Simulation summary

Calculations on NaAlP2O7 (P21/c) with r2SCAN meta-GGA yield an energy above the convex hull of 0.0 meV atom⁻¹, an atomization energy per atom of 5.53 eV per atom and a ρ of 3.10 g/cm3. Experiment gives NaAlP2O7 (phase not stated) a density of 3.103 g/cm³ (monoclinic, X-ray density).
With r2SCAN+rVV10, we obtain for C$_8$H$_{14}$O$_{10}$S$_2$ (P2$_1$) an energy above the convex hull of 222 meV atom⁻¹, an atomization energy per atom of 4.41 eV per atom and a ρ of 1.79 g/cm3.
Calculations on Co$_3$O$_{14}$P$_4$Sr (P2$_1$/c) with HSE06 hybrid DFT yield a highest Co on-site moment magnitude within atom-centered spheres of 2.66 μB.
Calculations on La$_2$O$_6$PtZn (P2$_1$/c) with r2SCAN shifted to the HSE06 gap yield a n(589 nm) at 59° from c of 2.36, a RI at 589 nm (along b) of 2.38 and a real part of the refractive index at 589 nm with the electric field 24° off the a axis of 2.38.
With r2SCAN meta-GGA, we obtain for Cu$_2$Mg$_8$Rh (C2/m) a 4d orbital population per Rh atom (occupied states) of 9.0, an occupied Rh 4d band center relative to the Fermi level of -2.09 eV, a 3d orbital population per Cu atom (occupied states) of 9.9 and an occupied Cu 3d band center relative to the Fermi level of -3.20 eV.
With HSE06 hybrid DFT, we obtain for Cl$_6$CoCsRh (C2) a calculated band gap E$_g$ of 3.47 eV.
With r2SCAN meta-GGA, we obtain for RbInMo$_2$O$_8$ (rubidium indium molybdate) (Pnma) an energy above the convex hull of 0.0 meV atom⁻¹, an atomization energy per atom of 5.24 eV per atom and a ρ of 4.31 g/cm3.
Calculations on MnGaCl5 (C2/c) with r2SCAN+U+rVV10 yield a magnetic moment of 0.00 Bohr magnetons per atom.
With r2SCAN meta-GGA, we obtain for IrO$_8$Ru$_3$ (Immm) an ε$_1$ at 633 nm of -2.5 and an imaginary part of the dielectric function at 633 nm of 7.8.
With HSE06 hybrid DFT, we obtain for BaRbS$_4$U (I4mm) a calculated direct band gap of 2.14 eV.
Calculations on In$_4$PbSr$_3$ (Cmcm) with r2SCAN meta-GGA yield a 11 component of the elastic stiffness tensor in Voigt notation of 67.9 GPa, a 12 component of the elastic stiffness tensor in Voigt notation of 24.6 GPa, a 13 component of the elastic stiffness tensor in Voigt notation of 19.9 GPa, a 22 component of the elastic stiffness tensor in Voigt notation of 71.7 GPa, a 23 component of the elastic stiffness tensor in Voigt notation of 15.3 GPa and a 33 component of the elastic stiffness tensor in Voigt notation of 70.3 GPa.
Calculations on Cs$_3$H$_6$Mn (Fm$\bar{3}$m) with HSE06 hybrid DFT yield a calculated bandgap E$_g$ for a single spin orientation of 4.50 eV.